First-principles data

compound	space group	method	average volume per atom [Å3/atom]
CaLaAg2O4	P4/mmm	DFT-PBEsol	14